1. Sr₂Pt₄Sn₃Ge (P-4m2): r²SCAN optical absorption per unit volume of a small spherical particle in water between 400 and 700 nm 31 μm²/μm³, optical absorption per unit volume of a small spherical particle in water between 700 and 1350 nm 4.6 μm²/μm³
2. Cs₂Ac₂USe₆ (C2/m): r²SCAN+rVV10 U–Se nearest-neighbor distance 2.85 Å, Ac–Se nearest-neighbor distance 3.10 Å, Cs–Se nearest-neighbor distance 3.63 Å